Calculated properties

We ran r2SCAN on the (221) surface of B2 TiZn (space group Pm-3m) and found that its surface energy is 2.21 J/m².

When the (112) surface of Rh2Si (space group Pnma) is calculated with r2SCAN, the surface energy is 2.07 J/m².

When the (201) facet of tetragonal CaB4 (space group P4/mbm) is calculated with r2SCAN, the surface energy is 1.84 J/m².

When Ga12Si36C36AsN11 (space group Cm) is calculated with r2SCAN, the formation energy is -0.34 eV per atom.

We ran r2SCAN on Zr7TiTa8C16 (space group P-1) and found that its magnetic moment is 0.00 μB per atom.

We ran r2SCAN on the neutral Rh vacancy in orthorhombic Rh5Cr (space group Cmmm) and found that its change of the net moment by a vacancy is 0.41 μB.

We ran r2SCAN+rVV10 on orthorhombic SnSr2S4 (space group Ama2) and found that its shear modulus is 19 GPa and its Young's modulus is 50 GPa.

When the (0001) facet of trigonal NbTaC (space group P3m1) is calculated with r2SCAN, the surface energy is 2.88 J/m².

We ran r2SCAN on CaZn2Ga (space group Pnma) and found that its formation energy is -0.38 eV per atom.

We ran r2SCAN on LaCo2GeC (space group Cmcm) and found that its largest atomic moment is 0.76 μB, its magnetisation is 0.00 T, its size of the spin polarisation at Fermi level is 0.00 % and its lead of parallel spins over the best other order is -14 meV per magnetic atom.

We ran r2SCAN on orthorhombic Ti3LiN4 (space group Cmmm) and found that its density is 4.63 g/cm³, its energy above competing phases is 17 meV/atom, its cohesive energy is 6.07 eV/atom and its states at Fermi level is 0.18 per eV per atom.

When the (11-21) surface of Zr5TiN6 (space group P63/mcm) is calculated with r2SCAN, the surface energy is 2.18 J/m².

When Mg2Ga2S5 (space group P-3m1) is calculated with r2SCAN+rVV10, the bulk modulus is 47 GPa.

We ran r2SCAN on tetragonal Rh2Ru (space group I4/mmm) and found that its shear modulus is 184 GPa and its Young's modulus is 457 GPa.

When the (102) facet of orthorhombic BeTa4B3 (space group Amm2) is calculated with r2SCAN, the surface energy is 3.72 J/m².

When the (001) facet of tetragonal Ir2Ta2Sr (space group I4/mmm) is calculated with r2SCAN (remark: on (001), C next to Ir and Sr, H to Ir), the barrier to splitting adsorbed CH4 in r2SCAN is 1.25 eV, the barrier to splitting gaseous CH4 in r2SCAN is 1.129 eV and the transition-state energy for splitting CH4 in r2SCAN is 1.13 eV.

We ran r2SCAN+rVV10 on tetragonal MgCa3S4 (space group P4/mmm) and found that its density is 2.62 g/cm³, its energy above competing phases is 42 meV/atom and its cohesive energy is 4.84 eV/atom.

When beta-ZrSi is calculated with r2SCAN, the density is 5.62 g/cm³, the energy above competing phases is -103 meV/atom, the cohesive energy is 6.15 eV/atom and the states at Fermi level is 0.24 per eV per atom. As measured, ZrSi (phase not stated) has a density of 5.56 g/cm³ (X-ray).

When cubic PtPbTe (space group P213) is calculated with r2SCAN+rVV10, the volume is 24.3 Å³ per atom.

We ran DD-RSH-CAM with spin-orbit coupling on TiSn5O12 (space group Cmmm) and found that its calculated band gap is 4.61 eV.

When Fe8Si (space group I4/mmm) is calculated with r2SCAN, the formation energy is -0.04 eV per atom.

When Li2MnGeO4 (space group Pmn21) is calculated with r2SCAN+U, the largest atomic moment is 4.07 μB, the magnetisation is 0.00 T and the lead of parallel spins over the best other order is -4 meV per magnetic atom.

We ran r2SCAN on hexagonal Sn6Mn6Sc (space group P6/mmm) (remark: the magnetic order is undecided) and found that its magnetic moment is 0.00 μB per atom.

When the (100) facet of tetragonal TlNa5F8 (space group I-4) is calculated with r2SCAN+rVV10 (remark: from the mean of two faces 0.6 eV apart), the semilocal electron affinity is 3.73 eV and the semilocal ionisation energy is 7.65 eV.